cubic TiN (Fm-3m), (375) surface plane, unreconstructed, vicinal to N-ended (111), second lowest-energy edge termination in PBEsol at midway chemical potentials, whose least coordinated atom is N with 2 neighbours, stoichiometric | DFT (PBEsol) (remark: not checked against measurements; may include a rearrangement that the flat terrace's cell can't make) | surface energy σ (chemical potentials midway between the pure elements' limits): 4.0 J/m^2
a free-standing (100) film of 6 cation layers cut from polar orthorhombic (Pca21) Hf0.5Zr0.5O2, polar axis c, Hf and Zr in alternate planes, with 1 H2O taken up on each face per 26 Å² cell | PBEsol on r2SCAN+rVV10 geometries (remark: the same calculation in r2SCAN+rVV10 missed its lab check) | surface energy σ (mean of both faces, relative to the crystal and free H2O at 0 K): 0.3 J/m^2 | E_ads per H₂O on the clean slab (negative if exothermic): -1.901 eV
m-ZrO₂ (110) slab in vacuum (P21/c, 8 cation layers), clean film held at +1.5% biaxial lattice strain | r2SCAN on r2SCAN+rVV10 geometries (remark: not checked against measurements) | surface energy σ (mean of both faces, relative to the equally strained crystal): 1.4 J/m^2 | formation energy from unstrained monoclinic (P21/c) bulk: 455.3 meV per cation | energy of the bulk counterpart under the same strain above the strain-free bulk P21/c phase: 8.5 meV per cation | magnitude of the vacuum-level offset between the two faces: 0.00 eV
tetragonal ZrAl₃ (I4/mmm), (001) surface plane, outer planes as cut: Al2/Zr/Al/Al2 at depths of 0.0/2.1/2.2/4.3 Å, axes: 4.0 × 4.0 × 17.3 Å | optB88-vdW//rev-vdW-DF2 (remark: not checked against measurements) | surface energy σ (at mid-range chemical potentials): 1.5 J/m^2
a free-standing (112) film of 8 cation layers cut from tetragonal (P42/nmc) HfO2, indexed on a 3.6 × 3.6 × 5.2 Å cell, with 2 H2O taken up on each face per 36 Å² cell | PBEsol on r2SCAN+rVV10 geometries (remark: the same calculation in r2SCAN+rVV10 missed its lab check; it may have no barrier to the lower form; only metastable) | surface energy σ (mean of both faces, relative to the crystal and free H2O at 0 K): 0.2 J/m^2 | E_ads per H₂O on the clean slab (negative if exothermic): -1.726 eV
a free-standing (001) film of 5 cation layers cut from α-PbO2-type (Pbcn) SnO2, indexed on a 4.7 × 5.7 × 5.2 Å cell, bare | r2SCAN+rVV10 (remark: not checked against measurements) | surface energy σ (mean of both faces): 1.9 J/m^2 | energy difference ΔE relative to the bulk tetragonal rutile (P42/mnm) phase: 683.1 meV per cation | total energy of the uncleaved crystal relative to that of bulk rutile (space group P42/mnm): 41.3 meV per cation | magnitude of the vacuum-level offset between the two faces: 0.00 eV
tetragonal MoSi₂ (I4/mmm), (213) surface plane, axes: 3.2 × 3.2 × 7.9 Å | optB88-vdW//rev-vdW-DF2 (remark: not checked against measurements) | surface energy σ: 2.4 J/m^2
(001) slab in vacuum with 6 cation layers cleaved from bulk θ-Al₂O₃ (space group C2/m), indexed on a 11.8 × 2.9 × 5.6 Å cell, 2×1 cell, with 2 × (O replaced by 2 F) on each face per 34 Å² cell | r2SCAN+rVV10 (remark: not checked against measurements) | surface energy σ (mean of both faces, relative to the crystal and free HF and H2O at 0 K): -0.6 J/m^2 | energy relative to the bulk α (corundum, R-3c) phase and free HF and H2O at 0 K: -36.6 meV per cation | energy of the crystal that it was cut from relative to the bulk α (corundum, R-3c) phase: 76.9 meV per cation | ΔE_rxn per O exchanged for 2 F (clean-slab reference, HF consumed, H₂O formed, negative if favored): -3.590 eV | magnitude of the vacuum-level offset between the two faces: 0.00 eV | change in ionization potential relative to the bare film (from the bulk VBM, averaged over both surfaces): 2.00 eV